Calculated properties

We ran r2SCAN+rVV10 on the band of the Si-O stretch of OH bonded to Si (mixed with the bend of OH bonded to Si; motion of the slab's own bonds; 8 modes per cell) at the reacting site before the step O-H* + HfCl4 → O-HfCl3* + HCl on α-cristobalite SiO2(101) with 4.9 single silanols per nm² (1.6 nm² cell) and found that its mean length of the stretching bonds is 1.630 Å, its Cartesian force constant between the bond's two atoms (along the bond) is 26.3 eV/Å² and its share of the named motion in the band is 52 %.